DFT results

Pt2Te3 [R-3m] by GGA-PBE → total magnetic moment per atom 0.0 μB/atom
cubic BaCl2 [Fm-3m] by DD-r2SCANH with spin-orbit coupling → calculated bandgap energy 8.6 eV